Calculated properties

Compound & Space group & System & Method & Remark & Log10 of the equilibrium pairing constant (the pairs' concentration over the product of the lone atoms', all per host atom, in dilute solution at 100 °C) & Log10 of the equilibrium pairing constant (the pairs' concentration over the product of the lone atoms', all per host atom, in dilute solution at 400 °C) \\
\hline
Rh & Fm-3m & Ti_Rh-H_i pair, 108-atom host supercell & PBEsol on rescaled r2SCAN geometries & not checked against measurements; only an order of magnitude, with no vibrational entropy & 2.0 & 1.8 \\